DFT results

amorphous Ga-Zn oxide (Ga:Zn = 2:1), O atom (bonded to 2 Ga and 1 Zn at 1.85 to 1.95 Å), defect-free, quenched sample 6 | r2SCAN with semicore states (remark: such values missed their lab check; a learned potential made the glass) | quadrupole coupling C_Q of ¹⁷O: -3.58 MHz
amorphous multicomponent oxide with In, Ga and Zn cations in a mole ratio of 5:1:6, O atom (bonded to 2 In and 2 Zn; 2.85 Å from the defect) (the lower in coupling of 2 such) at an O vacancy with one H 2.4 Å away (charge -1; as H on metal; the missing O was bonded to 1 In and 2 Zn; the metals nearest to the vacant site are Zn at 1.5 Å, Zn at 1.6 Å, In at 2.4 Å, Zn at 2.8 Å and Zn at 2.9 Å) | LAK on r2SCAN geometries (remark: such values missed their lab check; a learned potential made the glass; it may ionize in a larger cell; metals trap two of the electrons, and in HSE06 such forms are almost never as stable as charge +1) | quadrupole coupling C_Q of ¹⁷O: -3.21 MHz
amorphous indium-zinc oxide (1:5 In:Zn), O atom (bonded to 4 Zn; 2.67 Å from the defect) at an O vacancy (charge +2; the missing O was bonded to 4 Zn; nearest metals Zn at 1.9 Å, Zn at 1.9 Å, Zn at 2.1 Å, Zn at 2.3 Å and Zn at 3.4 Å) | DFT-r2SCAN (remark: such values missed their lab check; a learned potential made the glass; includes a lasting rearrangement of the glass; the sign means little, as η is near 1) | quadrupole coupling C_Q of ¹⁷O: 3.57 MHz | field-gradient asymmetry η: 0.95
amorphous indium-gallium oxide (1:5 In:Ga), O atom (bonded to 3 Ga at 1.79 to 1.98 Å), defect-free, melt-quenched sample 5 | r2SCAN with semicore states (remark: such values missed their lab check; a learned potential made the glass; the sign means little, as η is near 1) | quadrupole coupling C_Q of ¹⁷O: 4.12 MHz
amorphous multicomponent oxide with In, Ga and Zn cations in a mole ratio of 1:3:2, O atom (bonded to 2 Ga and 1 Zn; 3.49 Å from the defect) at an O vacancy holding two H (charge +2; as one H on metal and a hydroxyl; the missing O was bonded to 2 Ga and 2 Zn; nearest metals Zn at 1.5 Å, Ga at 1.9 Å, Zn at 2.2 Å, Ga at 2.3 Å and Ga at 3.3 Å) | LAK on r2SCAN geometries (remark: such values missed their lab check; a learned potential made the glass) | quadrupole coupling C_Q of ¹⁷O: 5.23 MHz
amorphous indium-gallium oxide (2:1 In:Ga), O atom (bonded to 4 In; 3.13 Å from the defect) at interstitial H (charge -1; as a hydroxyl; nearest metals Ga at 2.6 Å, In at 2.7 Å, In at 2.7 Å, In at 2.8 Å and Ga at 3.0 Å) | DFT-r2SCAN (remark: such values missed their lab check; a learned potential made the glass; it may ionize in a larger cell; metals trap two of the electrons, and in HSE06 such forms are almost never as stable as charge +1) | quadrupole coupling C_Q of ¹⁷O: 3.02 MHz | field-gradient asymmetry η: 0.61
amorphous multicomponent oxide with In, Ga and Zn cations in a mole ratio of 1:3:6, O atom (bonded to 1 In, 1 Ga and 1 Zn at 1.85 to 2.01 Å), defect-free, melt-quenched sample 7 | r2SCAN with semicore states (remark: such values missed their lab check; a learned potential made the glass) | quadrupole coupling C_Q of ¹⁷O: 5.06 MHz
amorphous multicomponent oxide with In, Ga and Zn cations in a mole ratio of 1:1:2, O atom (bonded to 1 In, 1 Ga and 2 Zn; 3.40 Å from the defect) at interstitial H (charge -1; as a hydroxyl; nearest metals Zn at 2.5 Å, Zn at 2.6 Å, Ga at 2.7 Å, In at 2.9 Å and Zn at 3.0 Å) | HSE06 on r2SCAN geometries (remark: such values missed their lab check; a learned potential made the glass; metals trap two of the electrons, and in HSE06 such forms are almost never as stable as charge +1; includes a lasting rearrangement of the glass) | quadrupole coupling C_Q of ¹⁷O: 2.05 MHz
amorphous gallium-zinc oxide (1:5 Ga:Zn), O atom (bonded to 1 Ga and 2 Zn; 2.67 Å from the defect) at an O vacancy (charge 0; the missing O was bonded to 2 Ga and 1 Zn; nearest metals Ga at 1.3 Å, Ga at 1.5 Å, Zn at 2.6 Å, Zn at 3.1 Å and Zn at 3.1 Å) | LAK on r2SCAN geometries (remark: such values missed their lab check; a learned potential made the glass) | quadrupole coupling C_Q of ¹⁷O: 2.11 MHz
amorphous gallium-zinc oxide (5:1 Ga:Zn), O atom (neighbours Ga at 1.82 Å (which has 4 O), Ga at 1.95 Å (5 O), Ga at 1.96 Å (4 O); 3.38 Å from the defect) at an O vacancy holding one H (charge -1; as H on metal; the missing O was bonded to 2 Ga and 1 Zn; nearest metals Ga at 1.6 Å, Ga at 1.6 Å, Zn at 2.3 Å, Ga at 2.9 Å and Ga at 3.1 Å) | DFT-r2SCAN (remark: such values missed their lab check; a learned potential made the glass; metals trap two of the electrons) | quadrupole coupling C_Q of ¹⁷O: 5.62 MHz | field-gradient asymmetry η: 0.31
amorphous multicomponent oxide with In, Ga and Zn cations in a mole ratio of 1:1:4, O atom (bonded to 1 Ga and 3 Zn; 3.20 Å from the defect) at an O vacancy (charge +2; the missing O was bonded to 1 In, 1 Ga and 2 Zn; nearest metals Zn at 2.1 Å, Zn at 2.3 Å, Ga at 2.3 Å, In at 2.6 Å and Ga at 2.9 Å) | DFT-r2SCAN (remark: such values missed their lab check; a learned potential made the glass) | quadrupole coupling C_Q of ¹⁷O: -2.75 MHz | field-gradient asymmetry η: 0.50
amorphous In-Zn oxide (In:Zn = 2:1), O atom (bonded to 3 In and 1 Zn; 2.68 Å from the defect) at an O vacancy (charge +2; the missing O was bonded to 4 In; nearest metals In at 2.4 Å, In at 2.5 Å, In at 2.5 Å, In at 2.7 Å and Zn at 3.5 Å) | LAK on r2SCAN geometries (remark: such values missed their lab check; a learned potential made the glass) | quadrupole coupling C_Q of ¹⁷O: 3.12 MHz
glassy Ga2O3, O atom (bonded to 3 Ga; to 4 Ga without the defect; 3.62 Å from the defect) at an O vacancy (charge +2; the missing O was bonded to 2 Ga; nearest metals Ga at 2.5 Å, Ga at 2.9 Å, Ga at 3.2 Å, Ga at 3.4 Å and Ga at 3.6 Å) | HSE06 on r2SCAN geometries (remark: such values missed their lab check; a learned potential made the glass; includes a lasting rearrangement of the glass) | quadrupole coupling C_Q of ¹⁷O: 6.58 MHz
amorphous indium-zinc oxide (1:2 In:Zn), O atom (bonded to 4 In; 2.77 Å from the defect) at interstitial H (charge -1; as H on metal; nearest metals Zn at 1.6 Å, In at 2.2 Å, Zn at 2.4 Å, In at 3.1 Å and Zn at 3.1 Å) | DFT-r2SCAN (remark: such values missed their lab check; a learned potential made the glass; usually not the lowest form at this charge) | quadrupole coupling C_Q of ¹⁷O: -2.64 MHz | field-gradient asymmetry η: 0.38
amorphous In-Ga-Zn oxide (In:Ga:Zn = 2:3:1), O atom (bonded to 2 Ga and 1 Zn; 3.33 Å from the defect) at interstitial H (charge +1; as a hydroxyl; nearest metals Ga at 2.5 Å, Ga at 2.6 Å, Ga at 2.6 Å, Zn at 2.7 Å and In at 2.8 Å) | HSE06 on r2SCAN geometries (remark: such values missed their lab check; a learned potential made the glass) | quadrupole coupling C_Q of ¹⁷O: 6.30 MHz
amorphous multicomponent oxide with In, Ga and Zn cations in a mole ratio of 3:2:1, O atom (bonded to 2 In and 2 Ga; 3.66 Å from the defect) at an O vacancy (charge 0; the missing O was bonded to 3 In and 1 Ga; nearest metals Ga at 1.6 Å, In at 2.0 Å, In at 2.6 Å, In at 2.6 Å and In at 3.6 Å) | DFT-r2SCAN (remark: such values missed their lab check; a learned potential made the glass) | quadrupole coupling C_Q of ¹⁷O: 1.81 MHz | field-gradient asymmetry η: 0.19
amorphous In-Ga oxide (In:Ga = 1:2), O atom (bonded to 2 In and 2 Ga; to 1 In and 2 Ga without the defect; 2.84 Å from the defect) at interstitial H (charge -1; as H on metal; nearest metals Ga at 1.8 Å, In at 2.0 Å, In at 2.1 Å, Ga at 3.0 Å and Ga at 3.6 Å) | HSE06 on r2SCAN geometries (remark: such values missed their lab check; a learned potential made the glass; usually not the lowest form at this charge) | quadrupole coupling C_Q of ¹⁷O: -2.36 MHz
amorphous In-Ga-Zn oxide (In:Ga:Zn = 1:4:1), O atom (bonded to 3 Ga; 3.98 Å from the defect) at an O vacancy (charge +2; the missing O was bonded to 2 Ga and 1 Zn; nearest metals Ga at 2.1 Å, Ga at 2.4 Å, Ga at 2.8 Å, Ga at 3.0 Å and Zn at 3.2 Å) | DFT-r2SCAN (remark: such values missed their lab check; a learned potential made the glass) | quadrupole coupling C_Q of ¹⁷O: 5.43 MHz | field-gradient asymmetry η: 0.66
amorphous gallium-zinc oxide (1:2 Ga:Zn), O atom (bonded to 2 Ga and 1 Zn; 3.37 Å from the defect) at an O vacancy holding two H (charge +2; as one H on metal and a hydroxyl; the missing O was bonded to 2 Ga and 1 Zn; nearest metals Ga at 1.9 Å, Ga at 1.9 Å, Ga at 2.9 Å, Zn at 3.0 Å and Zn at 3.3 Å) | LAK on r2SCAN geometries (remark: such values missed their lab check; a learned potential made the glass) | quadrupole coupling C_Q of ¹⁷O: 4.55 MHz
amorphous multicomponent oxide with In, Ga and Zn cations in a mole ratio of 1:2:1, O atom (bonded to 3 Ga; 2.41 Å from the defect) at interstitial H (charge -1; as H on metal; nearest metals Zn at 1.6 Å, Ga at 1.9 Å, Ga at 3.0 Å, Ga at 3.1 Å and Ga at 3.2 Å) | HSE06 on r2SCAN geometries (remark: such values missed their lab check; a learned potential made the glass; usually not the lowest form at this charge) | quadrupole coupling C_Q of ¹⁷O: 5.31 MHz
amorphous gallium-zinc oxide (1:1 Ga:Zn), O atom (of a hydroxyl; neighbours Ga at 2.05 Å (which has 3 O), Zn at 2.08 Å (4 O), Ga at 2.15 Å (5 O); H at 0.967 Å; 0.97 Å from the defect) at interstitial H (charge -1; as a hydroxyl; nearest metals Ga at 2.5 Å, Ga at 2.6 Å, Zn at 2.6 Å, Zn at 2.9 Å and Zn at 3.4 Å) | HSE06 on r2SCAN geometries (remark: such values missed their lab check; a learned potential made the glass; metals trap two of the electrons; includes a lasting rearrangement of the glass) | quadrupole coupling C_Q of ¹⁷O: -6.63 MHz | field-gradient asymmetry η: 0.22
amorphous indium-gallium oxide (3:1 In:Ga), O atom (of a hydroxyl; neighbours In at 2.18 Å (which has 6 O), In at 2.20 Å (5 O), In at 2.33 Å (6 O); H at 0.971 Å; 0.97 Å from the defect) at interstitial H (charge +1; as a hydroxyl; nearest metals In at 2.7 Å, In at 2.7 Å, In at 2.8 Å, Ga at 3.1 Å and In at 3.5 Å) | DFT-r2SCAN (remark: such values missed their lab check; a learned potential made the glass) | quadrupole coupling C_Q of ¹⁷O: -6.27 MHz | field-gradient asymmetry η: 0.16
a-InGaZnO4 obtained at a quenching rate of 270 K ps⁻¹, O atom (bonded to 1 Ga and 2 Zn; to 1 Ga and 3 Zn without the defect; 2.84 Å from the defect) at interstitial H (charge +1; as a hydroxyl; nearest metals Zn at 2.3 Å, Zn at 2.6 Å, In at 2.7 Å, Ga at 2.7 Å and Zn at 2.7 Å) | LAK on r2SCAN geometries (remark: such values missed their lab check; a learned potential made the glass) | quadrupole coupling C_Q of ¹⁷O: -4.21 MHz
amorphous indium-zinc oxide (1:3 In:Zn), O atom (bonded to 2 In and 2 Zn; 3.14 Å from the defect) at an O vacancy (charge 0; the missing O was bonded to 2 In and 2 Zn; nearest metals Zn at 1.8 Å, In at 2.2 Å, In at 2.2 Å, Zn at 2.4 Å and Zn at 3.1 Å) | LAK on r2SCAN geometries (remark: such values missed their lab check; a learned potential made the glass; it may ionize in a larger cell) | quadrupole coupling C_Q of ¹⁷O: 3.45 MHz
amorphous multicomponent oxide with In, Ga and Zn cations in a mole ratio of 2:1:3, O atom (bonded to 1 In, 1 Ga and 1 Zn; 3.07 Å from the defect) at an O vacancy holding two H (charge 0; as two H on metals; the missing O was bonded to 1 Ga and 3 Zn; nearest metals Zn at 1.9 Å, Zn at 2.0 Å, Zn at 2.5 Å, Ga at 3.2 Å and Zn at 3.3 Å) | HSE06 on r2SCAN geometries (remark: such values missed their lab check; a learned potential made the glass) | quadrupole coupling C_Q of ¹⁷O: 5.95 MHz
amorphous In-Zn oxide (In:Zn = 1:1), O atom (bonded to 2 In and 2 Zn; 3.87 Å from the defect) at an O vacancy with one H 3.4 Å away (charge -1; as H on metal; the missing O was bonded to 3 In and 1 Zn; the metals nearest to the vacant site are Zn at 1.6 Å, In at 1.9 Å, In at 1.9 Å, In at 2.8 Å and In at 3.4 Å) | LAK on r2SCAN geometries (remark: such values missed their lab check; a learned potential made the glass; it may ionize in a larger cell; metals trap two of the electrons, and in HSE06 such forms are almost never as stable as charge +1) | quadrupole coupling C_Q of ¹⁷O: 3.70 MHz
amorphous multicomponent oxide with In, Ga and Zn cations in a mole ratio of 4:1:1, O atom (of a hydroxyl; neighbours In at 2.25 Å (which has 6 O), In at 2.36 Å (6 O), In at 2.37 Å (4 O); H at 0.999 Å; 1.0 Å from the defect) at interstitial H (charge -1; as a hydroxyl; nearest metals In at 2.6 Å, In at 2.6 Å, In at 2.7 Å, Ga at 3.1 Å and In at 3.1 Å) | HSE06 on r2SCAN geometries (remark: such values missed their lab check; a learned potential made the glass; metals trap two of the electrons, and in HSE06 such forms are almost never as stable as charge +1; includes a lasting rearrangement of the glass) | quadrupole coupling C_Q of ¹⁷O: -3.89 MHz | field-gradient asymmetry η: 0.86
amorphous In-Ga-Zn oxide (In:Ga:Zn = 5:1:3), O atom (bonded to 1 Ga and 3 Zn; 3.18 Å from the defect) at an O vacancy (charge 0; the missing O was bonded to 2 In and 2 Zn; nearest metals Zn at 1.6 Å, Zn at 1.7 Å, In at 2.0 Å, In at 2.3 Å and Ga at 3.3 Å) | DFT-r2SCAN (remark: such values missed their lab check; a learned potential made the glass; the structure isn't a minimum in HSE06) | quadrupole coupling C_Q of ¹⁷O: 2.93 MHz | field-gradient asymmetry η: 0.30
amorphous multicomponent oxide with In, Ga and Zn cations in a mole ratio of 10:1:1, O atom (bonded to 3 In; 3.02 Å from the defect) at an O vacancy (charge +2; the missing O was bonded to 3 In; nearest metals In at 1.8 Å, In at 2.4 Å, In at 2.5 Å, In at 3.2 Å and In at 3.3 Å) | DFT-r2SCAN (remark: such values missed their lab check; a learned potential made the glass) | quadrupole coupling C_Q of ¹⁷O: 4.62 MHz | field-gradient asymmetry η: 0.44
amorphous indium-gallium oxide (1:1 In:Ga), O atom (bonded to 2 In and 1 Ga; 3.41 Å from the defect) at an O vacancy (charge +2; the missing O was bonded to 1 In and 2 Ga; nearest metals In at 2.4 Å, Ga at 2.9 Å, In at 3.3 Å, Ga at 3.4 Å and Ga at 3.5 Å) | DFT-r2SCAN (remark: such values missed their lab check; a learned potential made the glass; includes a lasting rearrangement of the glass) | quadrupole coupling C_Q of ¹⁷O: 6.23 MHz | field-gradient asymmetry η: 0.63